Computed values

Calculations on gaseous Al(SiCl3)Cl (name: chloro(trichlorosilyl)aluminium) with ωB97M-V//ωB97X-D3(BJ) (remark: not checked against measurements) yield an adiabatic IP of 7.09 eV.
With r2SCAN-D4//ωB97X-D3(BJ), we obtain for gaseous BF (name: boron monofluoride) an adiabatic IP of 10.69 eV.
With ωB97M-V//ωB97X-D3(BJ), we obtain for gaseous Hf(NHMe)3 (name: tris(methylamido)hafnium) (remark: not checked against measurements) an adiabatic IP of 5.41 eV.
Calculations on gaseous RhF(NH2) (name: amidofluororhodium) with B2GP-PLYP-D3(BJ)//ωB97X-D3(BJ) (remark: not checked against measurements; a ground state's spin is unsure; spin-contaminated) yield an adiabatic IP of 9.25 eV.
With B2GP-PLYP-D3(BJ)//ωB97X-D3(BJ), we obtain for gaseous RuBr2 (name: ruthenium dibromide) (remark: not checked against measurements; a ground state's spin is unsure) an adiabatic IP of 9.21 eV.
Calculations on gaseous SiCl (name: chlorosilylidyne radical) with ωB97M-V//ωB97X-D3(BJ) yield an adiabatic IP of 7.12 eV and an adiabatic electron affinity of 1.11 eV.
Calculations on gaseous AlBr2 (name: aluminium dibromide) with r2SCAN-D4//ωB97X-D3(BJ) yield an adiabatic IP of 7.68 eV.
With B2GP-PLYP-D3(BJ)//ωB97X-D3(BJ), we obtain for gaseous ReO2Cl3 (name: trichlorodioxorhenium) (remark: not checked against measurements) an adiabatic IP of 10.33 eV, a vertical first electron affinity of 3.15 eV, an adiabatic electron affinity of 3.67 eV and a vertical electron detachment energy of the anion of 3.86 eV.
Calculations on gaseous (COF)2 (name: oxalyl fluoride) with r2SCAN-D4//ωB97X-D3(BJ) yield an adiabatic IP of 11.58 eV.
With ωB97M-V//ωB97X-D3(BJ), we obtain for gaseous La(OMe) (name: methoxolanthanum) (remark: not checked against measurements) an adiabatic IP of 5.28 eV, a vertical first electron affinity of 0.26 eV, an adiabatic electron affinity of 0.32 eV and a vertical electron detachment energy of the anion of 0.44 eV.
With PBE0-D3(BJ)//ωB97X-D3(BJ), we obtain for gaseous TeCl(OiPr) (name: chloro(isopropoxo)tellurium) (remark: not checked against measurements; the ion is at best metastable) an adiabatic IP of 8.03 eV.
With r2SCAN-D4//ωB97X-D3(BJ), we obtain for gaseous WCl2(OH) (name: dichloro(hydroxo)tungsten) (remark: not checked against measurements; a ground state's spin is unsure) an adiabatic IP of 7.54 eV, an adiabatic electron affinity of 1.14 eV and a vertical electron detachment energy of the anion of 1.24 eV.
Calculations on gaseous Cu(OH)(Me-amd) (name: (N,N'-dimethylacetamidinato)(hydroxo)copper) with PBE0-D3(BJ)//ωB97X-D3(BJ) (remark: not checked against measurements; a ground state's spin is unsure) yield an adiabatic IP of 7.36 eV.
With ωB97M-V//ωB97X-D3(BJ), we obtain for gaseous C7H5F2 (SMILES F[C](F)c1ccccc1) (remark: not checked against measurements) an adiabatic IP of 6.87 eV.
With ωB97M-V//ωB97X-D3(BJ), we obtain for gaseous CH3C(N)NC(CH3)3 (remark: not checked against measurements) an adiabatic IP (cation undergoes rearrangement) of 5.73 eV.
Calculations on gaseous Ir(CO)(PF3) (name: carbonyl(trifluorophosphine)iridium) with r2SCAN-D4//ωB97X-D3(BJ) (remark: not checked against measurements; includes a large, rough spin-orbit shift) yield an adiabatic IP of 8.05 eV and a vertical first electron affinity of 1.36 eV.
Calculations on gaseous ScH (name: scandium monohydride) with CCSD(T)//ωB97X-D3(BJ) (remark: not checked against measurements; a ground state's spin is unsure) yield an adiabatic IP of 6.46 eV, a vertical first electron affinity of 0.57 eV and an adiabatic electron affinity of 0.69 eV.
Calculations on gaseous InF2(py) (name: difluoro(pyridine)indium) with ωB97M-V//ωB97X-D3(BJ) (remark: not checked against measurements) yield an adiabatic IP of 6.85 eV.
With r2SCAN-D4//ωB97X-D3(BJ), we obtain for gaseous Cr(CO)5 (name: pentacarbonylchromium) (remark: a ground state's spin is unsure) an adiabatic IP of 8.37 eV.
Calculations on gaseous PMe3 (name: trimethylphosphine) with CCSD(T)//ωB97X-D3(BJ) (remark: not checked against measurements) yield an adiabatic IP of 7.85 eV.
Calculations on gaseous MoF4(NHtBu) (name: (tert-butylamido)tetrafluoromolybdenum) with ωB97M-V//ωB97X-D3(BJ) (remark: not checked against measurements) yield an adiabatic IP of 8.84 eV.
Calculations on gaseous PMePh (name: methyl(phenyl)phosphorus) with ωB97M-V//ωB97X-D3(BJ) (remark: not checked against measurements) yield an adiabatic IP of 7.12 eV.
Calculations on gaseous CoF(NH2) (name: amidofluorocobalt) with B2GP-PLYP-D3(BJ)//ωB97X-D3(BJ) (remark: not checked against measurements; a ground state's spin is unsure) yield an adiabatic IP of 9.30 eV.
With ωB97M-V//ωB97X-D3(BJ), we obtain for gaseous MoOCl2(py) (name: dichlorooxo(pyridine)molybdenum) (remark: not checked against measurements; a ground state's spin is unsure) an adiabatic IP of 7.14 eV.
With ωB97M-V//ωB97X-D3(BJ), we obtain for gaseous SiH(OH2) (name: aquahydridosilicon) (remark: not checked against measurements) an adiabatic IP of 6.22 eV.
Calculations on gaseous Rh(Me-amd)(CO) (name: carbonyl(N,N'-dimethylacetamidinato)rhodium) with B2GP-PLYP-D3(BJ)//ωB97X-D3(BJ) (remark: not checked against measurements) yield an adiabatic IP of 6.96 eV, a vertical first electron affinity of 0.76 eV and an adiabatic electron affinity of 1.28 eV.
Calculations on gaseous Ti(O)H2 (name: dihydridooxotitanium) with CCSD(T)//ωB97X-D3(BJ) (remark: not checked against measurements; a large triples correction) yield an adiabatic IP (cation undergoes rearrangement) of 7.46 eV.
Calculations on gaseous CF3CF=CHF (name: (Z)-1,2,3,3,3-pentafluoropropene) with r2SCAN-D4//ωB97X-D3(BJ) yield an adiabatic IP of 10.24 eV.
Calculations on gaseous SF3 (name: sulfur trifluoride) with ωB97M-V//ωB97X-D3(BJ) yield an adiabatic IP of 8.27 eV and an adiabatic electron affinity of 2.94 eV.
With ωB97M-V//ωB97X-D3(BJ), we obtain for gaseous HfCl2(O2CH) (name: dichloro(formato)hafnium) (remark: not checked against measurements) an adiabatic IP of 6.66 eV.
Calculations on gaseous SeHMe (name: hydrido(methyl)selenium) with ωB97M-V//ωB97X-D3(BJ) (remark: not checked against measurements) yield an adiabatic IP of 8.89 eV.
With ωB97M-V//ωB97X-D3(BJ), we obtain for gaseous Zn(NC4H8) (name: (pyrrolidino)zinc) (remark: not checked against measurements) an adiabatic IP of 7.02 eV.